Formula, Space group, System, Theory, Remark, Result
the reaction Ti(NH3)I* → TiI* + NH3* on N/Ti-terminated TiN(100), -, -, rev-vdW-DF2, this method puts whole depositions too far uphill, reaction energy at infinite separation of the adsorbed species 0.37 eV
NiPr2⁻ formation from SiCl3(NiPr2) by gas-phase DEA with loss of neutral SiCl3, -, -, PBE0-D3(BJ)//ωB97X-D3(BJ), not checked against measurements, minimum energy thermochemically required for the reaction at 0 K 3.27 eV
bare molybdenum(110), -, "reaction Hf(OtBu)4 → C16H35HfO4* + H* (by C-H scission; Hf(OtBu)4 = tetrakis(tert-butoxo)hafnium), lateral cell area 1.54 nm², under 10 Pa of gas", transition-state theory on r²SCAN+rVV10, this method missed its lab check on sticking probabilities; with estimated vibrations, "log10 of the site-normalized net reaction rate in s⁻¹ at 150 °C, with competing channels neglected 3.6; log10 of the site-normalized net reaction rate in s⁻¹ at 250 °C, with competing channels neglected 4.0; log10 of the site-normalized net reaction rate in s⁻¹ at 350 °C, with competing channels neglected 4.0; log10 of the site-normalized net reaction rate in s⁻¹ at 450 °C, with competing channels neglected 4.0"
Rh (metallic rhodium), "Fm-3m, no. 225", "freestanding nanowire (growth direction [111], diameter 0.8 nm), 24 atoms in one repeat length", r2SCAN meta-GGA, -, "fractional coordination loss 1 − ⟨Z⟩/Z_bulk of the ideal cut (neighbors within 3.23 Å) 33 %; undercoordinated atom fraction (as cut, before relaxation) 92 %"
an extra Zn atom in densified amorphous SiO2, -, "charge 0, mean over cells", r²SCAN+rVV10 on r²SCAN geometries, not checked against measurements; the glass is a bond-switching model, barrier to diffuse 10 Å from its lowest-energy site 1.70 eV
amorphous oxide with a metal composition of In:Ga:Zn = 3:1:1, -, "O atom (bonded to 2 In and 1 Ga; 2.76 Å from the defect) at an O vacancy holding two H (charge 0; as two H on metals; the missing O was bonded to 3 In and 1 Ga; nearest metals Ga at 1.8 Å, In at 2.3 Å, In at 2.7 Å, In at 2.7 Å and In at 3.4 Å)", HSE06 on r²SCAN geometries, such values missed their lab check; a learned potential made the glass, ¹⁷O quadrupolar coupling constant C_Q 6.93 MHz
orthorhombic Hf0.5Zr0.5O2 between TiN(111) electrodes with 5.6 more O per nm², -, O atom (bonded to 2 Hf at 2.10 to 2.20 Å and 2 Ti at 2.23 to 2.41 Å; 2.3 Å from the defect's centre; 1.5 Å into the orthorhombic Hf0.5Zr0.5O2 from the electrode's outer plane that the polarization points towards) at a Ti vacancy (in the electrode's outer plane that the polarization points towards) in a stack, LAK ΔSCF on r²SCAN geometries, atoms' shifts narrowly missed their lab check; one small model of the interface; the oxide has a head-to-head domain wall; the shift's zero is unsure by a few tenths of an eV, core-level O 1s binding-energy shift (relative to the mean line 3 to 5.5 Å from the metal in the orthorhombic Hf0.5Zr0.5O2 without the defect) -0.39 eV
thermal ALD of CoAl on Al/Co-terminated CoAl(110) using Co(CO)3(NO) and then Al(CH3)3, -, "doses: 10 Pa for 2 s then 100 Pa for 10 s, with 5 s purges", a mean-field microkinetic model on RPBE//rev-vdW-DF2 (worse than guessing on published processes), "this model missed its lab check; growth from the precursor alone may be false; the model has no sink for the precursor's carbon, so any that stays limits growth; saturation is unsure, as dense layers rebuild the surface; no growth of CoAl, with solid C favoured; that may be false, as this functional puts deposition too far uphill; not yet steady", net areal density of Al atoms added per cycle at 100 °C 0.00 atoms/nm²; net areal density of Co atoms added per cycle at 100 °C 0.045 atoms/nm²; net areal density of Al atoms added per cycle at 200 °C 0.00 atoms/nm²; net areal density of Co atoms added per cycle at 200 °C 0.060 atoms/nm²